## W₃Pb (Pm3̄n)
PET-OMAD-S (machine-learned potential) results
formation energy per atom: 0.80 eV per atom

## MgAu2Ga (P63/mmc)
optB88-vdW results
average DOS within approximately ±0.4 eV of the Fermi level: 0.227 states/eV per atom